When Al$_2$NP [R3m] is calculated with r2SCAN+D3(BJ), the optical reflectance for 589 nm light is 22.83 %, the index of refraction n for 589 nm light is 2.828, the extinction coefficient κ (λ = 589 nm) is 0.081, the index of refraction n for 193 nm light is 2.554 and the extinction coefficient κ (λ = 193 nm) is 2.459.
When Ru$_6$Al$_4$SiGe [C2/m] (+1% uniaxial strain along [100], other dimensions held) is calculated with r²SCAN, the optical reflectance for 589 nm light is 25.80 %, the index of refraction n for 589 nm light is 2.427, the extinction coefficient κ (λ = 589 nm) is 1.157, the index of refraction n for 193 nm light is 2.667 and the extinction coefficient κ (λ = 193 nm) is 1.209.
When In$_5$GaAs$_3$Sb$_3$ [Pmm2] (+1.5% biaxial strain in the (100) plane) is calculated with r²SCAN, the optical reflectance for 589 nm light is 39.55 %, the index of refraction n for 589 nm light is 3.908, the index of refraction n for 193 nm light is 0.919 and the extinction coefficient κ (λ = 193 nm) is 2.198.
We ran r²SCAN on In3Al3N2As4 [P3m1] and found that its optical reflectance for 589 nm light is 27.77 %, its index of refraction n for 589 nm light is 3.175, its extinction coefficient κ (λ = 589 nm) is 0.391, its index of refraction n for 193 nm light is 1.470 and its extinction coefficient κ (λ = 193 nm) is 2.450.